| Compound | Space group | Method | Result |
|---|---|---|---|
| ScHf5N6 | C2/m | DFT-r2SCAN | volume 11.5 Å³/atom |
| Cs3RhO3 | Cmcm | DFT-HSE06 | theoretical smallest direct gap 2.49 eV; theoretical E_g^SOC 2.40 eV |
| Ba4MgU3O12 | C2/m | r2SCAN+U shifted to the HSE06 gap | zero-frequency electronic refractive index 2.06; electronic contribution to the dielectric constant 4.23; 589 nm refractive index 2.12; long-wavelength birefringence 0.066; birefringence at a wavelength of 589 nm 0.050; energy at which direct absorption first reaches 1 per micrometre 1.79 eV |
| SrMg2Rh | Cmcm | DFT-r2SCAN | shortest Mg–Rh distance 2.72 Å; shortest Sr–Rh distance 3.17 Å |
| C2H4AgN3S2 | P21/c | r2SCAN+rVV10 | hole effective mass at 2° from the a axis 0.55 m₀; hole mass 2° off the ab-plane normal 9.6 m₀; hole mass along the b-axis 14 m₀ |
| Ca3Cu6Si2 | Im-3m | DFT-r2SCAN | shear modulus 46.1 GPa; modulus of elasticity in tension 116 GPa; Poisson's ratio ν 0.26; ρ_calc 5.08 g/cm^3; modulus of hydrostatic compression 81.1 GPa; elastic anisotropy (universal index) 0.04 |
| Ca2Ag7Zn | P-4m2 | DFT-r2SCAN | ⟨q_Bader⟩(Ca) 1.43 e; ⟨q_Bader⟩(Ag) -0.43 e; ⟨q_Bader⟩(Zn) 0.17 e |
| Y3Zn2Si3 | Cmcm | DFT-r2SCAN | average Bader volume per Y atom 16.5 Å³; average Bader volume per Zn atom 19.1 Å³; average Bader volume per Si atom 24.7 Å³ |
| GdAg6O8Cl | Fm-3m | DFT-r2SCAN | intraband plasma frequency 2.22 eV; RMS Fermi velocity 2.20 ×10⁵ m/s; resistivity–mean free path product (ρλ) 23.2 ×10⁻¹⁶ Ω m²; spin polarization of the current 14 % |
| Ti3Mn8In | Cm | DFT-r2SCAN | main component V_zz of the EFG tensor at In 4.08 ×10²¹ V/m²; η of the EFG at In 0.80; absolute value of the nuclear quadrupole coupling constant of indium 76.2 MHz; highest ν_NQR(In) 12.0 MHz |
| Ti2Ir5Si | Pbam | DFT-r2SCAN | elastic tensor component C11 509 GPa; elastic tensor component C12 155 GPa; elastic tensor component C13 211 GPa; elastic tensor component C22 474 GPa; elastic tensor component C23 238 GPa; elastic tensor component C33 466 GPa |
| RbScTiBr6 | C2/c | DFT-HSE06 | theoretical smallest direct gap 2.21 eV |
| KYbSe2 | R-3m | r2SCAN+rVV10 | ⟨q_Bader⟩(K) 0.79 e; ⟨q_Bader⟩(Yb) 1.78 e; ⟨q_Bader⟩(Se) -1.29 e |
| Cs3NaTh2Se6 | C2/m | r2SCAN+rVV10 | number of electrons in occupied 5p states per Cs atom 6.0; centroid of the occupied Cs 5p PDOS (E_VBM = 0) -7.78 eV; number of electrons in occupied 6d states per Th atom 2.3; number of electrons in occupied 5f states per Th atom 0.6; centroid of the occupied Th 5f PDOS (E_VBM = 0) -0.49 eV; number of electrons in occupied 4p states per Se atom 4.9 |
| InSn3I8 | R-3m | r2SCAN+rVV10 | E_f -0.51 eV/atom |
| C12H12ClNO3 | P-1 | r2SCAN+rVV10 | electron DOS effective mass 4.7 m₀; effective density of states for electrons at T = 300 K 2.5e+20 cm⁻³; energy difference between the first and second conduction bands 0.36 eV; hole effective mass m_h* 3.7 m₀; valence band DOS mass 7.5 m₀; effective DOS N_v (T = 300 K) 5.2e+20 cm⁻³ |
| NaCo2InF8 | Cmmm | DFT-HSE06 | theoretical smallest direct gap 4.20 eV |
| TlBaUBr6 | P-31c | r2SCAN+U shifted to the HSE06 gap | zero-frequency electronic refractive index 1.82; electronic contribution to the dielectric constant 3.30; 589 nm refractive index 1.88; long-wavelength birefringence 0.041; birefringence at a wavelength of 589 nm 0.045; ν_d 15 |
| Li6V2OF11 | P1 | r2SCAN+U | theoretical smallest direct gap 1.60 eV |
| Ti3TaCo2 | P4/mmm | DFT-r2SCAN | volume 14.8 Å³/atom |
| BaVSe3 | P21/m | r2SCAN+rVV10 | E_f -1.46 eV/atom |
| NiSe2O5 | Pbcn | r2SCAN+U shifted to the HSE06 gap | energy at which direct absorption first reaches 1 per micrometre 4.41 eV; theoretical optical absorption onset relative to E_g 0.36 eV; energy at which direct absorption first reaches 10 per micrometre 4.83 eV; direct contribution to the absorption coefficient at 589 nm 0.00 per μm; ideal solar cell efficiency for a 0.5 μm thick absorber with direct absorption only 0.0 % |
| Pa3Pd2Si4 | C2/m | DFT-r2SCAN | colour parameter L* 77; redness (a*) -1; b* coordinate in CIELAB colour space 5; C*_ab 5 |
| TmFe6Sn6 | P6/mmm | DFT-r2SCAN | colour parameter L* 77; redness (a*) 0.00; b* coordinate in CIELAB colour space 4; C*_ab 4 |